First-principles data

* P-43m Cu3NbS4(110) covered by F-43m ZnS(110): r²SCAN+rVV10 shortest distance across the interface 2.19 angstrom